Computed values

Calculations on H⁺ release in aqueous medium ([Ba(C<sub>6</sub>H<sub>4</sub>O<sub>2</sub>)(H<sub>2</sub>O)<sub>6</sub>] + H<sub>2</sub>O ⇄ [Ba(C<sub>6</sub>H<sub>4</sub>O<sub>2</sub>)(OH)(H<sub>2</sub>O)<sub>6</sub>]⁻ + H⁺) (ligand, in any protonation state: catecholate) with r2SCAN-D4/SMD//B3LYP-D4 with 12 explicit outer waters (remark: the same calculation in ωB97M-V/SMD missed its lab check; the method's mean absolute error on like measurements is 2.6 log units) yield a pKa at 25 °C of 10.8.
Calculations on [Pt(C<sub>2</sub>HO<sub>4</sub>)(H<sub>2</sub>O)<sub>3</sub>]⁺ = [Pt(C<sub>2</sub>O<sub>4</sub>)(H<sub>2</sub>O)<sub>2</sub>] + H<sub>2</sub>O + H⁺ (aqueous) (ligand, in any protonation state: oxalate) with DLPNO-CCSD(T)/CBS//B3LYP-D4 plus ωB97M-V/SMD solvation with no outer waters and a literature proton hydration energy (remark: the same calculation in ωB97M-V/SMD missed its lab check; the method's mean absolute error on like measurements is 4.4 log units) yield a pKa at 25 °C of -8.4.
Calculations on the reaction [Mg(NO<sub>3</sub>)(H<sub>2</sub>O)<sub>5</sub>]⁺(aq) ⇌ [Mg(NO<sub>3</sub>)(OH)(H<sub>2</sub>O)<sub>4</sub>](aq) + H⁺(aq) (ligand, in any protonation state: nitrate) with r2SCAN-D4/SMD//B3LYP-D4 with no outer waters and a literature proton hydration energy (remark: the same calculation in ωB97M-V/SMD missed its lab check; the method's mean absolute error on like measurements is 4.0 log units) yield a pKa at 25 °C of 12.8.
Calculations on the reaction [Ca(H<sub>3</sub>SiO<sub>4</sub>)(H<sub>2</sub>O)<sub>6</sub>]⁺(aq) ⇌ [Ca(H<sub>2</sub>SiO<sub>4</sub>)(H<sub>2</sub>O)<sub>6</sub>](aq) + H⁺(aq) (ligand, in any protonation state: silicate) with PBE0-D3(BJ)/SMD//B3LYP-D4 with 12 explicit outer waters (remark: the same calculation in ωB97M-V/SMD missed its lab check; the method's mean absolute error on like measurements is 2.2 log units) yield a pKa at 25 °C of 10.1.